Calculations on diffusion of the N vacancy along the Σ5 (310)[001] symmetric tilt grain boundary in rock-salt TiN with RPBE (remark: not checked against measurements) yield a diffusion barrier along [001] of 2.14 eV, a diffusion barrier along [1-30] of 2.26 eV, a lowest-direction migration energy relative to bulk of -1.19 eV and a migration barrier in the easiest direction minus the bulk's, plus the segregation energy of -1.48 eV.

With PBEsol on r²SCAN geometries, we obtain for vacancy-mediated migration of yttrium in tantalum mononitride (TaN) [#187] (on Ta's site, paired with a vacancy of Ta) (remark: not checked against measurements; activation energies built on it missed their lab check) a migration barrier within the (001) plane of 3.88 eV, an upper bound on the migration barrier for three-dimensional diffusion of 4.05 eV and an E_saddle,max (solute hops) − E_min (solute–vacancy pair) of 1.79 eV.

With optB86b-vdW on r²SCAN geometries, we obtain for Sb migration by the vacancy mechanism in ZrB2 [P6/mmm] (on Zr's site, paired with a vacancy of Zr) (remark: not checked against measurements; an upper bound; activation energies built on it missed their lab check) a migration barrier within the (001) plane of 4.92 eV, an upper bound on the migration barrier for three-dimensional diffusion of 8.49 eV and an E_saddle,max (solute hops) − E_min (solute–vacancy pair) of 0.84 eV.

With PBEsol on r²SCAN geometries, we obtain for niobium hopping between interstitial positions in dititanium nitride (Ti2N) [#136] (remark: not checked against measurements) a diffusion barrier along [1-10] of 1.14 eV, a migration barrier in all three dimensions of 1.30 eV, a transition-state solution energy of Nb, highest saddle, vs. elemental bulk Nb of 6.49 eV, an energy of the true interstitial relative to the lowest-energy configuration, in which it occupies a host site of 0.57 eV and an activation energy for migration as a true interstitial, with no stop on a host atom's site of 0.73 eV.

With DFT (r2SCAN), we obtain for diffusion of the pair of substitutional Cl and a vacancy on Ru sites along the Σ3 (111)[1-10] symmetric tilt grain boundary in CsCl-type RuAl (remark: not checked against measurements; may depend on the cell's width) a diffusion barrier along [1-10] of 2.95 eV, a diffusion barrier along [11-2] of 2.95 eV, a lowest-direction migration energy relative to bulk of 0.66 eV and a migration barrier in the easiest direction minus the bulk's, plus the segregation energy of -2.47 eV.

With PBEsol on r²SCAN geometries, we obtain for Ga migration by the vacancy mechanism in IrSi [Pnma] (on Si's site, paired with a vacancy of Si, axes b < a < c) (remark: not checked against measurements; activation energies built on it missed their lab check) a diffusion barrier along [010] of 1.16 eV, an upper bound on the migration barrier for three-dimensional diffusion of 1.82 eV and an E_saddle,max (solute hops) − E_min (solute–vacancy pair) of 0.74 eV.

Calculations on vacancy-mediated migration of rhodium in rhenium (Re) [#194] (on Re's site, paired with a vacancy of Re) with RPBE on r²SCAN geometries (remark: not checked against measurements) yield a migration barrier in all three dimensions of 1.92 eV, an E_saddle,max (solute hops) − E_min (solute–vacancy pair) of 1.92 eV and an impurity–vacancy binding energy (positive if attractive) of 0.06 eV.

Calculations on diffusion of the Si self-interstitial along the Σ5 (310)[001] symmetric tilt grain boundary in fluorite CoSi2 with DFT (r2SCAN) (remark: not checked against measurements; the defect's lowest form includes an antisite, and might come apart; may depend on the cell's width) yield a diffusion barrier along [1-30] of 2.62 eV.

Calculations on vacancy-mediated migration of titanium in Ru2Al3 [#139] (on Al's site, paired with a vacancy of Al) with DFT (r2SCAN) (remark: not checked against measurements; a lower, disordered structure isn't counted; an upper bound; activation energies built on it missed their lab check) yield a migration barrier within the (001) plane of 1.04 eV, an upper bound on the migration barrier for three-dimensional diffusion of 3.69 eV and an E_saddle,max (solute hops) − E_min (solute–vacancy pair) of 0.98 eV.

With RPBE on r²SCAN geometries, we obtain for Ga migration by the interstitial mechanism in Ni3Si [Pm-3m] (remark: not checked against measurements) a migration barrier within the (010) plane of 0.88 eV, a migration barrier in all three dimensions of 1.32 eV and a transition-state solution energy of Ga, highest saddle, vs. elemental bulk Ga of 3.89 eV.

With DFT (r2SCAN), we obtain for platinum hopping between interstitial positions in zinc-blende ZnS [#216] (path: the lowest for long-range travel, charge 0) (remark: not checked against measurements) an activation energy for migration of 1.07 eV, a migration volume ΔV_m = ∂E_m/∂P of -3.6 Å^3, a strain derivative of the migration barrier for biaxial strain in the (001) plane (tensile positive), minimum over orientations of -5 meV/%, a maximum ∂E_m/∂ε_biax over orientations, (001) plane, tensile strain positive of 24 meV/%, a minimum strain derivative of the migration barrier over orientations, uniaxial stress along [110] (tensile strain positive) of -49 meV/% and an upper limit over orientations of the slope of hopping barrier versus tensile strain, uniaxial loading along [110] of 44 meV/%.

With PBEsol on r²SCAN geometries, we obtain for vacancy-mediated migration of cadmium in tungsten disilicide (WSi2) [#139] (on Si's site, paired with a vacancy of Si) (remark: not checked against measurements; activation energies built on it missed their lab check) a migration barrier within the (001) plane of 0.81 eV, an upper bound on the migration barrier for three-dimensional diffusion of 1.58 eV and an E_saddle,max (solute hops) − E_min (solute–vacancy pair) of 0.51 eV.

Calculations on Ti migration by the vacancy mechanism in WC [P-6m2] (on W's site, paired with a vacancy of W) with DFT (r2SCAN) (remark: not checked against measurements; activation energies built on it missed their lab check) yield a migration barrier within the (001) plane of 3.92 eV, an upper bound on the migration barrier for three-dimensional diffusion of 4.21 eV and an E_saddle,max (solute hops) − E_min (solute–vacancy pair) of 2.19 eV.

Calculations on iron hopping between interstitial positions in dinickel silicide (Ni2Si) [#62] (axes b < a < c) with RPBE on r²SCAN geometries (remark: not checked against measurements) yield a diffusion barrier along [010] of 0.64 eV, a migration barrier within the (001) plane of 0.68 eV, a migration barrier in all three dimensions of 0.72 eV, a transition-state solution energy of Fe, highest saddle, vs. elemental bulk Fe of 3.78 eV, an energy of the true interstitial relative to the lowest-energy configuration, in which it occupies a host site of 0.29 eV and an activation energy for migration as a true interstitial, with no stop on a host atom's site of 1.07 eV.

With DFT (r2SCAN), we obtain for Zn migration by the vacancy mechanism in NbSi2 [P6222] (on Si's site, paired with a vacancy of Si) (remark: not checked against measurements; activation energies built on it missed their lab check) a diffusion barrier along [001] of 0.84 eV, an upper bound on the migration barrier for three-dimensional diffusion of 0.89 eV and an E_saddle,max (solute hops) − E_min (solute–vacancy pair) of 0.82 eV.

With RPBE, we obtain for diffusion of the interstitial O along the coherent interface of C54 TiSi2(001) with O-terminated α-quartz SiO2(0001) (matched at 1:1 surface cells, rotated by 0.1°, SiO2 strained by -2.9% and -3.4%, with a the shortest axis and c the longest) (remark: the same calculation in r2SCAN missed its lab check; an idealized interface) a diffusion barrier along [110] of 1.65 eV, a migration energy in the plane, orthogonal to [110] of 1.65 eV, a lowest-direction migration energy relative to bulk of 1.30 eV and a migration barrier in the easiest direction minus the bulk's, plus the segregation energy of -1.43 eV.

Calculations on Mn migration by the interstitial mechanism in MoSi2 [I4/mmm] with DFT (r2SCAN) (remark: not checked against measurements; a lower path may be missing) yield a migration barrier within the (001) plane of 2.02 eV.

Calculations on V migration by the interstitial mechanism in TiSi2 [Fddd] (axes a < b < c) with optB86b-vdW on r²SCAN geometries (remark: not checked against measurements) yield a migration barrier in all three dimensions of 0.63 eV and a transition-state solution energy of V, highest saddle, vs. elemental bulk V of 3.13 eV.

With PBEsol on r²SCAN geometries, we obtain for diffusion of titanium-site scandium via titanium vacancies in Ti2CN [#141] (an ordered alloy) (remark: not checked against measurements; activation energies built on it missed their lab check) a migration barrier in all three dimensions of 4.62 eV and an E_saddle,max (solute hops) − E_min (solute–vacancy pair) of 4.44 eV.

With DFT (r2SCAN), we obtain for cobalt hopping between interstitial positions in cubic yttria [#206] (path: the lowest for long-range travel, charge +1) (remark: not checked against measurements) an activation energy for migration of 1.09 eV and a migration volume ΔV_m = ∂E_m/∂P of 2.7 Å^3.

With RPBE on r²SCAN geometries, we obtain for Ag migration by the vacancy mechanism in Hf [P63/mmc] (on Hf's site, paired with a vacancy of Hf) (remark: not checked against measurements) a migration barrier within the (001) plane of 0.88 eV, an upper bound on the migration barrier for three-dimensional diffusion of 0.88 eV, an E_saddle,max (solute hops) − E_min (solute–vacancy pair) of 0.69 eV and an impurity–vacancy binding energy (positive if attractive) of 0.08 eV.

With PBEsol on r²SCAN geometries, we obtain for vacancy-mediated migration of gallium in molybdenum mononitride (MoN) [#62] (on Mo's site, paired with a vacancy of Mo, axes b < c < a) (remark: not checked against measurements; the perfect host can distort, which makes this less sure; a structure wasn't relaxed in its final electronic state; activation energies built on it missed their lab check) a migration barrier within the (100) plane of 3.49 eV, an upper bound on the migration barrier for three-dimensional diffusion of 3.74 eV and an E_saddle,max (solute hops) − E_min (solute–vacancy pair) of 1.06 eV.

With DFT (r2SCAN), we obtain for Sn migration by the interstitial mechanism in TaC [Fm-3m] (remark: not checked against measurements) a migration barrier in all three dimensions of 3.79 eV, a transition-state solution energy of Sn, highest saddle, vs. elemental bulk Sn of 16.99 eV, an energy of the true interstitial relative to the lowest-energy configuration, in which it occupies a host site of 2.30 eV and an activation energy for migration as a true interstitial, with no stop on a host atom's site of 1.49 eV.

Calculations on Re migration by the vacancy mechanism in ScAl [Pm-3m] (on Al's site, paired with a vacancy of Al) with RPBE on r²SCAN geometries (remark: not checked against measurements; activation energies built on it missed their lab check) yield a migration barrier in all three dimensions of 2.71 eV and an E_saddle,max (solute hops) − E_min (solute–vacancy pair) of 2.66 eV.

With DFT-PBEsol, we obtain for diffusion of the interstitial B in bulk L12 Al3Sc (remark: not checked against measurements) a diffusion barrier of 1.64 eV.

With DFT (r2SCAN), we obtain for Ru migration by the vacancy mechanism in ZrSi2 [Cmcm] (on Zr's site, paired with a vacancy of Zr, axes c < a < b) (remark: not checked against measurements; activation energies built on it missed their lab check) a diffusion barrier along [100] of 3.66 eV, an upper-bound migration barrier for diffusion in the (010) plane of 3.89 eV, an upper bound on the migration barrier for three-dimensional diffusion of 5.23 eV and an E_saddle,max (solute hops) − E_min (solute–vacancy pair) of 3.66 eV.

With DFT (r2SCAN), we obtain for osmium hopping between interstitial positions in dimolybdenum nitride (Mo2N) [#141] (remark: not checked against measurements; the host's order may not be its lowest; the perfect host can distort, which makes this less sure; the ideal crystal is unstable in this method; a lower, disordered structure isn't counted) a migration barrier in all three dimensions of 1.14 eV and a transition-state solution energy of Os, highest saddle, vs. elemental bulk Os of 7.33 eV.

With RPBE on r²SCAN geometries, we obtain for lithium hopping between interstitial positions in zirconium (Zr) [#194] (remark: not checked against measurements; activation energies built on it missed their lab check) a diffusion barrier along [001] of 0.08 eV and a migration barrier in all three dimensions of 0.34 eV.

Calculations on diffusion of the pair of substitutional Ru and a vacancy on Ni sites in bulk CsCl-type NiAl with RPBE (remark: not checked against measurements) yield a diffusion barrier of 3.14 eV.

With DFT-PBEsol, we obtain for diffusion of the pair of substitutional Ni and a vacancy on Al sites in bulk θ-CuAl2 (remark: not checked against measurements) a diffusion barrier of 0.83 eV.

Calculations on Pd migration by the interstitial mechanism in Si2N2O [Cmc21] (path: the lowest for long-range travel along one line, charge +1) with DFT-PBEsol (remark: not checked against measurements) yield an activation energy for migration of 0.37 eV.

With DFT (r2SCAN), we obtain for diffusion of the interstitial C along the coincidence interface of Al3Sc(111) with Ti(0001) (matched at 1:4 surface cells, rotated by 0°, Ti strained by -1.6% and -1.6%) (remark: this method missed its lab check; an idealized interface; the defect probably lies lower away from the interface) a diffusion barrier along [10-1] of 1.18 eV, a diffusion barrier along [-12-1] of 1.18 eV, a lowest-direction migration energy relative to bulk of -0.80 eV and a migration barrier in the easiest direction minus the bulk's, plus the segregation energy of -2.23 eV.